Simulation summary

Cd2 O4 Sn1 (Pbam) was studied in r2SCAN, where its lowest optical-branch frequency at the BZ center (negative for an imaginary mode) equals 76.93 1/cm. Within PW91, a freestanding sheet of In1 Te1 (under an in-plane biaxial strain of +2%) is found to have a lowest optical-branch frequency at the BZ center (negative for an imaginary mode) of 34.26 1/cm. YGa2 (P6/mmm) (-3% uniaxial strain along [0001]) was studied in r2SCAN (remark: doubtful: two programs disagree under PBEsol), where its lowest optical-branch frequency at the BZ center (negative for an imaginary mode) equals 27.56 1/cm. tetragonal PbTiO3 (P4mm) was studied in RPBE+U (remark: doubtful: it relaxed to a cell whose proportions differ from the given one's by over 8%), where its lowest optical-branch frequency at the BZ center (negative for an imaginary mode) equals 90.17 1/cm, its one-third of the trace of the high-frequency dielectric tensor equals 5.427, its orientationally averaged refractive index in the long-wavelength limit equals 2.330 and its signed birefringence (n_ε − n_ω) equals 0.019. When it is measured, the electronic permittivity is 6.25 and the refractive index is 2.75 (tetragonal, at 589 nm). Within CHGNet 0.3.0 (machine-learned potential), ordered LiTa0.5Nb0.5O3 (R-3) is found to have a lowest optical-branch frequency at the BZ center (negative for an imaginary mode) of -46.73 1/cm. KLuS2 (R-3m) (at 0.5 GPa) was studied in PBEsol, where its lowest optical-branch frequency at the BZ center (negative for an imaginary mode) equals 104.5 1/cm. O6 Si2 Ti1 (C2) (biaxially strained by +2% in the (100) plane, cell otherwise fixed) was studied in PBEsol, where its lowest optical-branch frequency at the BZ center (negative for an imaginary mode) equals 65.93 1/cm, its one-third of the trace of the high-frequency dielectric tensor equals 2.824 and its orientationally averaged refractive index in the long-wavelength limit equals 1.681. C3 Mo2 W1 (P-6m2) (external pressure of 6 GPa) was studied in r2SCAN, where its lowest optical-branch frequency at the BZ center (negative for an imaginary mode) equals 171.0 1/cm.